Simulation summary

formula; space group; functional; result
VCoB₃; Cmcm, no. 63; DFT-r2SCAN; "RMS atomic displacement (B, a axis, 298 K) 0.063 angstrom; square root of the b-axis mean-square displacement of B at 298 K 0.056 angstrom; u_rms,∥c(B, 298 K) 0.055 angstrom"
CsErCdTe3; Cmcm; r²SCAN+rVV10; "RMS atomic displacement (Cd, a axis, 298 K) 0.127 angstrom; square root of the b-axis mean-square displacement of Cd at 298 K 0.153 angstrom; u_rms,∥c(Cd, 298 K) 0.116 angstrom; RMS atomic displacement (Te, a axis, 298 K) 0.114 angstrom; square root of the b-axis mean-square displacement of Te at 298 K 0.124 angstrom; u_rms,∥c(Te, 298 K) 0.113 angstrom"
NASICON-type MnTi₄(PO₄)₆; -; r²SCAN+U; "u_rms,∥c(Mn, 298 K) 0.071 angstrom; rms thermal displacement of Mn atoms normal to the c axis at 298 K 0.116 angstrom; u_rms,∥c(Ti, 298 K) 0.066 angstrom; rms thermal displacement of Ti atoms normal to the c axis at 298 K 0.068 angstrom; u_rms,∥c(P, 298 K) 0.074 angstrom; rms thermal displacement of P atoms normal to the c axis at 298 K 0.064 angstrom"
Cr2MoSiO6; P1; r²SCAN+U; "RMS atomic displacement (Cr, a axis, 298 K) 0.059 angstrom; square root of the b-axis mean-square displacement of Cr at 298 K 0.060 angstrom; u_rms,∥c(Cr, 298 K) 0.060 angstrom; RMS atomic displacement (Mo, a axis, 298 K) 0.052 angstrom; square root of the b-axis mean-square displacement of Mo at 298 K 0.052 angstrom; u_rms,∥c(Mo, 298 K) 0.052 angstrom"
Ba₈V₇O₂₂; C2/m, no. 12; r²SCAN+U; "RMS atomic displacement (O, a axis, 298 K) 0.109 angstrom; square root of the b-axis mean-square displacement of O at 298 K 0.118 angstrom; u_rms,∥c(O, 298 K) 0.098 angstrom"
Sr5(AsO4)3F; P63/m; DFT-r2SCAN; "u_rms,∥c(F, 298 K) 0.206 angstrom; rms thermal displacement of F atoms normal to the c axis at 298 K 0.106 angstrom"
AgMo₃O₆(PO₄)₂; P2₁/m, no. 11; r²SCAN+U; "RMS atomic displacement (P, a axis, 298 K) 0.084 angstrom; square root of the b-axis mean-square displacement of P at 298 K 0.076 angstrom; u_rms,∥c(P, 298 K) 0.073 angstrom; RMS atomic displacement (O, a axis, 298 K) 0.114 angstrom; square root of the b-axis mean-square displacement of O at 298 K 0.123 angstrom; u_rms,∥c(O, 298 K) 0.109 angstrom"
BaNiIrO₆; P312, no. 149; r²SCAN+U; "u_rms,∥c(O, 298 K) 0.104 angstrom; rms thermal displacement of O atoms normal to the c axis at 298 K 0.093 angstrom"
O3-sodium chromite; -; r²SCAN+U; "u_rms,∥c(Na, 298 K) 0.080 angstrom; rms thermal displacement of Na atoms normal to the c axis at 298 K 0.087 angstrom; u_rms,∥c(Cr, 298 K) 0.059 angstrom; rms thermal displacement of Cr atoms normal to the c axis at 298 K 0.053 angstrom; u_rms,∥c(O, 298 K) 0.067 angstrom; rms thermal displacement of O atoms normal to the c axis at 298 K 0.064 angstrom"
BaSrTi₂N₄; P4mm, no. 99; DFT-r2SCAN; "u_rms,∥c(N, 298 K) 0.091 angstrom; rms thermal displacement of N atoms normal to the c axis at 298 K 0.081 angstrom"
BaCuV₂O₇; Pnma, no. 62; DFT-r2SCAN; "RMS atomic displacement (V, a axis, 298 K) 0.091 angstrom; square root of the b-axis mean-square displacement of V at 298 K 0.075 angstrom; u_rms,∥c(V, 298 K) 0.070 angstrom; RMS atomic displacement (O, a axis, 298 K) 0.119 angstrom; square root of the b-axis mean-square displacement of O at 298 K 0.108 angstrom; u_rms,∥c(O, 298 K) 0.109 angstrom"
La₂Fe₂O₃S₂; I4/mmm, no. 139; DFT-r2SCAN; "u_rms,∥c(La, 298 K) 0.083 angstrom; rms thermal displacement of La atoms normal to the c axis at 298 K 0.071 angstrom; u_rms,∥c(Fe, 298 K) 0.117 angstrom; rms thermal displacement of Fe atoms normal to the c axis at 298 K 0.089 angstrom; u_rms,∥c(O, 298 K) 0.132 angstrom; rms thermal displacement of O atoms normal to the c axis at 298 K 0.075 angstrom"
stannite Cu₂BeSnS₄; -; DFT-r2SCAN; "u_rms,∥c(Cu, 298 K) 0.117 angstrom; rms thermal displacement of Cu atoms normal to the c axis at 298 K 0.120 angstrom; u_rms,∥c(Be, 298 K) 0.100 angstrom; rms thermal displacement of Be atoms normal to the c axis at 298 K 0.099 angstrom; u_rms,∥c(Sn, 298 K) 0.092 angstrom; rms thermal displacement of Sn atoms normal to the c axis at 298 K 0.087 angstrom"
AlB2-type manganese diboride; P6/mmm, no. 191; DFT-r2SCAN; "u_rms,∥c(Mn, 298 K) 0.062 angstrom; rms thermal displacement of Mn atoms normal to the c axis at 298 K 0.061 angstrom; u_rms,∥c(B, 298 K) 0.069 angstrom; rms thermal displacement of B atoms normal to the c axis at 298 K 0.057 angstrom"
ZnNiCoF₆; P-31c, no. 163; r²SCAN+U; "u_rms,∥c(F, 298 K) 0.099 angstrom; rms thermal displacement of F atoms normal to the c axis at 298 K 0.093 angstrom"
Ba₃In₂MoO₉; Immm, no. 71; DFT-r2SCAN; "RMS atomic displacement (Ba, a axis, 298 K) 0.085 angstrom; square root of the b-axis mean-square displacement of Ba at 298 K 0.084 angstrom; u_rms,∥c(Ba, 298 K) 0.085 angstrom; RMS atomic displacement (In, a axis, 298 K) 0.060 angstrom; square root of the b-axis mean-square displacement of In at 298 K 0.061 angstrom; u_rms,∥c(In, 298 K) 0.060 angstrom"
Ba₃Zr₂TiO₉; P-3m1, no. 164; DFT-r2SCAN; "u_rms,∥c(Ba, 298 K) 0.079 angstrom; rms thermal displacement of Ba atoms normal to the c axis at 298 K 0.078 angstrom; u_rms,∥c(Zr, 298 K) 0.055 angstrom; rms thermal displacement of Zr atoms normal to the c axis at 298 K 0.056 angstrom; u_rms,∥c(Ti, 298 K) 0.065 angstrom; rms thermal displacement of Ti atoms normal to the c axis at 298 K 0.064 angstrom"
LuY₃O₆; C2, no. 5; DFT-r2SCAN; "RMS atomic displacement (O, a axis, 298 K) 0.074 angstrom; square root of the b-axis mean-square displacement of O at 298 K 0.074 angstrom; u_rms,∥c(O, 298 K) 0.074 angstrom"
YWO4; C2; r²SCAN+U; "RMS atomic displacement (O, a axis, 298 K) 0.077 angstrom; square root of the b-axis mean-square displacement of O at 298 K 0.076 angstrom; u_rms,∥c(O, 298 K) 0.078 angstrom"
CuScSe₂; C2/m, no. 12; DFT-r2SCAN; "RMS atomic displacement (Se, a axis, 298 K) 0.087 angstrom; square root of the b-axis mean-square displacement of Se at 298 K 0.090 angstrom; u_rms,∥c(Se, 298 K) 0.090 angstrom"
CaCr₂O₄ (calcium chromite); Pnma, no. 62; r²SCAN+U; "RMS atomic displacement (O, a axis, 298 K) 0.065 angstrom; square root of the b-axis mean-square displacement of O at 298 K 0.062 angstrom; u_rms,∥c(O, 298 K) 0.065 angstrom"
La2AlN3; C2/c; DFT-r2SCAN; "RMS atomic displacement (N, a axis, 298 K) 0.092 angstrom; square root of the b-axis mean-square displacement of N at 298 K 0.084 angstrom; u_rms,∥c(N, 298 K) 0.079 angstrom"
Tl₂PbZrS₄; C2/c, no. 15; r²SCAN+rVV10; "RMS atomic displacement (Zr, a axis, 298 K) 0.107 angstrom; square root of the b-axis mean-square displacement of Zr at 298 K 0.091 angstrom; u_rms,∥c(Zr, 298 K) 0.096 angstrom; RMS atomic displacement (S, a axis, 298 K) 0.111 angstrom; square root of the b-axis mean-square displacement of S at 298 K 0.104 angstrom; u_rms,∥c(S, 298 K) 0.110 angstrom"
BiCu₂O₂(PO₄); Pnma, no. 62; DFT-r2SCAN; "RMS atomic displacement (Bi, a axis, 298 K) 0.080 angstrom; square root of the b-axis mean-square displacement of Bi at 298 K 0.087 angstrom; u_rms,∥c(Bi, 298 K) 0.080 angstrom; RMS atomic displacement (Cu, a axis, 298 K) 0.093 angstrom; square root of the b-axis mean-square displacement of Cu at 298 K 0.071 angstrom; u_rms,∥c(Cu, 298 K) 0.081 angstrom"
Ag₂ZnF₈; P2₁/c, no. 14; DFT-r2SCAN; "RMS atomic displacement (Ag, a axis, 298 K) 0.104 angstrom; square root of the b-axis mean-square displacement of Ag at 298 K 0.113 angstrom; u_rms,∥c(Ag, 298 K) 0.100 angstrom; RMS atomic displacement (Zn, a axis, 298 K) 0.101 angstrom; square root of the b-axis mean-square displacement of Zn at 298 K 0.126 angstrom; u_rms,∥c(Zn, 298 K) 0.098 angstrom"
LaTaO4; C2/c; DFT-r2SCAN; "RMS atomic displacement (La, a axis, 298 K) 0.068 angstrom; square root of the b-axis mean-square displacement of La at 298 K 0.068 angstrom; u_rms,∥c(La, 298 K) 0.072 angstrom; RMS atomic displacement (Ta, a axis, 298 K) 0.063 angstrom; square root of the b-axis mean-square displacement of Ta at 298 K 0.068 angstrom; u_rms,∥c(Ta, 298 K) 0.058 angstrom"
YPO₄·2H₂O; C2/c, no. 15; r²SCAN+rVV10; "RMS atomic displacement (Y, a axis, 298 K) 0.068 angstrom; square root of the b-axis mean-square displacement of Y at 298 K 0.080 angstrom; u_rms,∥c(Y, 298 K) 0.076 angstrom; RMS atomic displacement (H, a axis, 298 K) 0.185 angstrom; square root of the b-axis mean-square displacement of H at 298 K 0.146 angstrom; u_rms,∥c(H, 298 K) 0.152 angstrom"
Ga(SO₄)F; C2/c, no. 15; DFT-r2SCAN; "RMS atomic displacement (O, a axis, 298 K) 0.103 angstrom; square root of the b-axis mean-square displacement of O at 298 K 0.089 angstrom; u_rms,∥c(O, 298 K) 0.102 angstrom; RMS atomic displacement (F, a axis, 298 K) 0.110 angstrom; square root of the b-axis mean-square displacement of F at 298 K 0.099 angstrom; u_rms,∥c(F, 298 K) 0.110 angstrom"
SrY₂Si₃O₁₀; P-1, no. 2; DFT-r2SCAN; "RMS atomic displacement (Si, a axis, 298 K) 0.067 angstrom; square root of the b-axis mean-square displacement of Si at 298 K 0.068 angstrom; u_rms,∥c(Si, 298 K) 0.066 angstrom; RMS atomic displacement (O, a axis, 298 K) 0.089 angstrom; square root of the b-axis mean-square displacement of O at 298 K 0.090 angstrom; u_rms,∥c(O, 298 K) 0.090 angstrom"
Li2VSiO5; P4/nmm; r²SCAN+U; "u_rms,∥c(Li, 298 K) 0.145 angstrom; rms thermal displacement of Li atoms normal to the c axis at 298 K 0.153 angstrom; u_rms,∥c(V, 298 K) 0.073 angstrom; rms thermal displacement of V atoms normal to the c axis at 298 K 0.063 angstrom; u_rms,∥c(Si, 298 K) 0.073 angstrom; rms thermal displacement of Si atoms normal to the c axis at 298 K 0.057 angstrom"
K₂Sm₂IrO₇; R-3c, no. 167; DFT-r2SCAN; "u_rms,∥c(O, 298 K) 0.091 angstrom; rms thermal displacement of O atoms normal to the c axis at 298 K 0.101 angstrom"
MgZnNiTi₃O₉; P3, no. 143; r²SCAN+U; "u_rms,∥c(Ti, 298 K) 0.063 angstrom; rms thermal displacement of Ti atoms normal to the c axis at 298 K 0.062 angstrom; u_rms,∥c(O, 298 K) 0.074 angstrom; rms thermal displacement of O atoms normal to the c axis at 298 K 0.070 angstrom"